Simulation summary

## Ga4Al3Sb7 (space group R3), neutral Al-on-Sb antisite (next to 1 Al and 3 Ga), 28-atom cell, from the pure elements
r2SCAN+D4 results
ΔEf: 2.2 eV

## Si3 Ti2 (space group Fmmm), neutral silicon vacancy defect (site 1 of 2), in the silicon-rich limit, using a cell of 30 atoms
PBEsol results
ΔEf: 2.1 eV